HSE06 gives the (11-1) facet of GaAgSeS in No. 9 (S-terminated, with Ga beneath, from the bulk band edges) an ionization potential of 6.4 eV. r²SCAN predicts that the (001) facet of VBaO3Cl in No. 62 (O-terminated, with BaO2 beneath, from the bulk band edges) has an ionization potential of 7.2 eV. r2SCAN+rVV10 gives the (10-13) facet of BiSiTe3 in No. 162 (Te-terminated, with Te, a half layer of Si2Te2, Bi, Te and Te beneath, from the bulk band edges) an ionization potential of 5.0 eV. r2SCAN+rVV10 predicts that the (001) facet of C9H11Cu2N15 in No. 2 (HN-terminated, with N beneath, from the bulk band edges) has an ionization potential of 6.1 eV. r²SCAN predicts that the (100) facet of Ti2Mg2BaO7 in No. 44 (Ti2Mg2BaO7-terminated, with Ti2Mg2BaO7 beneath, from the bulk band edges) has an ionization potential of 5.0 eV. r²SCAN gives the (10-10) surface of KScMo2O8 in P-3m1 (ending in O (out of MoO2) over MoO (out of MoO2) and 2 O, from the bulk band edges) an ionization potential of 9.4 eV. HSE06 gives the (01-1) facet of Cu3La8O16 in No. 1 (O-terminated, with La and O beneath, from the bulk band edges) an ionization potential of 4.8 eV. r²SCAN gives the (111) facet of antiferroelectric sodium cyanide in No. 59 (C-terminated, with Na beneath, from the bulk band edges) an ionization potential of 7.1 eV. HSE06 predicts that the (101) facet of GdLa7O12 in No. 24 (LaO2-terminated, with La3O3 beneath, from the bulk band edges) has an ionization potential of 5.1 eV. r²SCAN predicts that the (110) facet of BeZnGe2N4 in No. 82 (ZnGeN2-terminated, with N beneath, from the bulk band edges) has an ionization potential of 6.0 eV. r2SCAN+U predicts that the (101) facet of SnFeF6 in No. 2 (F-terminated, with 2 F beneath, from the bulk band edges) has an ionization potential of 6.9 eV. r²SCAN gives the (0001) facet of strontium nitride bromide (Sr2NBr) in No. 166 (terminated by a half layer of Br, with Sr beneath, from the bulk band edges) an ionization potential of 5.3 eV.